Simulation summary

At the transition-state theory on ωB97M-V//r2SCAN+rVV10 level, HfCl4 adsorbed on α-cristobalite SiO₂(101) slab terminated with OCH₃ at 4.9 groups/nm² (1.63 nm² supercell, gas pressure 10 Pa) (remark: not checked against measurements) shows a lg θ_eq for molecular adsorption at 250 °C, with no reactions considered of -2.3.

According to transition-state theory on HSE06-D3(BJ)//r2SCAN+rVV10, (cyclopentadienyl)tris(dimethylamido)hafnium adsorbed on a full inhibitor layer of 1,3-dimethylimidazol-2-ylidene (bound by IMe + H* → C5H9N2*; 0.8 per nm²) on amorphous HfO₂ surface with an OH density of 6.7 nm⁻² (1.19 nm² supercell, gas pressure 10 Pa) (remark: not checked against measurements; it binds more strongly between the inhibitors; one patch of a glass that a learned potential made; with estimated vibrations) has a lg θ_eq for molecular adsorption at 250 °C, with no reactions considered of -6.1.

According to transition-state theory on optB88-vdW//r2SCAN+rVV10, the reaction Hf(NMe2)4 → C8H23HfN4* + H* (by C-H scission; Hf(NMe2)4 = tetrakis(dimethylamido)hafnium) at a full inhibitor layer of butyltrihydroxysilane (bound by Si(nBu)(OH)3 → SiC4H11O3* + ½ H2; 5.4 per nm²), less one molecule per cell, on clean copper (111) surface (1.48 nm² supercell, gas pressure 10 Pa) (remark: not checked against measurements; from a constrained structure, not a true saddle; the final products' energy is unknown; the inhibitors move aside, over an unknown barrier; the reference layer relaxed to a lower form; with estimated vibrations) has a base-10 logarithm of the per-site net rate in s⁻¹ at 150 °C, assuming no competing reactions of -34.0, a base-10 logarithm of the per-site net rate in s⁻¹ at 250 °C, assuming no competing reactions of -28.5 and a base-10 logarithm of the per-site net rate in s⁻¹ at 350 °C, assuming no competing reactions of -24.8.

At the rev-vdW-DF2//r2SCAN+rVV10 level, bis(acetylacetonato)dicarbonylruthenium adsorbed on amorphous Si₃N₄ with 4.3×10¹⁴ cm⁻² NH₂ and 4.3×10¹⁴ cm⁻² NH (supercell area of 2.33 nm²) (remark: not checked against measurements; one patch of a glass that a learned potential made; the slab has a lower form) shows an energy change on adsorption of the intact molecule (negative if bound) of -0.86 eV.

At the optB88-vdW//r2SCAN+rVV10 level, the reaction Hf(NMe2)4 → C8H23HfN4* + H* (by C-H scission; Hf(NMe2)4 = tetrakis(dimethylamido)hafnium) at a full inhibitor layer of butanethiol (bound by BuSH + OH* → C4H9S* + H2O; 3.8 per nm²) on model ruthenium native oxide, disordered RuO₂ on Ru(0001), OH density 3.8 per nm² (supercell area of 1.57 nm²) (remark: not checked against measurements; its electronic state is in doubt; one patch of a glass that a learned potential made) shows a reaction energy before product desorption, relative to the separated reactants of -0.07 eV.

At the transition-state theory on optB88-vdW//r2SCAN+rVV10 level, the reaction Hf(MeCp)2Me2 → C14H19Hf* + H* (by C-H scission; Hf(MeCp)2Me2 = dimethylbis(methylcyclopentadienyl)hafnium) at a full inhibitor layer of butanethiol (bound by BuSH → C4H9S* + ½ H2; 6.1 per nm²), less one molecule per cell, on clean tungsten (110) surface (1.48 nm² supercell, gas pressure 10 Pa) (remark: not checked against measurements; a product has no bond to the surface, and might desorb; the reference layer relaxed to a lower form; with estimated vibrations) shows a decadic logarithm of the reverse reaction rate constant, k in s⁻¹, at 250 °C of 1.5.

At the transition-state theory on r2SCAN+rVV10 level, the reaction HfCp(NMe2)3 → C11H22HfN3* + H* (by C-H scission; HfCp(NMe2)3 = (cyclopentadienyl)tris(dimethylamido)hafnium) at a full inhibitor layer of butyl(dimethylamino)dimethylsilane (bound by SiMe2(nBu)(NMe2) → SiC8H20N* + ½ H2; 1.9 per nm²) on clean ruthenium (0001) surface (1.57 nm² supercell, gas pressure 10 Pa) (remark: not checked against measurements; the inhibitors move aside, over an unknown barrier; with estimated vibrations) shows an Arrhenius activation energy of the surface reaction starting from the adsorbed state at 250 °C of 1.14 eV, a log10 of the pre-exponential factor for the reaction from the adsorbed state in s⁻¹ at 250 °C of 8.4, a log10 of the rate constant from the adsorbed state in s⁻¹ at 250 °C of -2.7 and a log10 of the fraction of impinging molecules that react at 250 °C of -15.4.

According to transition-state theory on rev-vdW-DF2//r2SCAN+rVV10, bis(ethylcyclopentadienyl)ruthenium adsorbed on a full inhibitor layer of 1-octanethiol (bound by OctSH → C8H17S* + ½ H2; 5.6 per nm²) on bare TiN(100) slab (1.78 nm² supercell, gas pressure 10 Pa) (remark: not checked against measurements; its electronic state is in doubt; with estimated vibrations) has a lg θ_eq for molecular adsorption at 250 °C, with no reactions considered of -11.1.